Calculated properties

We ran LAK on r2SCAN geometries on a Ga atom (neighbours O at 1.83, 1.83, 1.86 and 1.89 Å; nearest metal Zn at 2.92 Å; 4.07 Å from the defect) at interstitial H (charge 0; as H on metal; nearest metals Zn at 1.8 Å, Zn at 2.7 Å, Ga at 3.0 Å, Ga at 3.3 Å and Ga at 3.3 Å) in amorphous InGaZnO4 (remark: a learned potential made the glass; this form is never the stable one in HSE06) and found that its s-channel spin population in the atom's projector augmented-wave sphere is 0.000 electrons, its p-electron spin moment of the atom within its PAW sphere is 0.003 electrons and its d spin density integrated over the atom's PAW sphere is 0.003 electrons.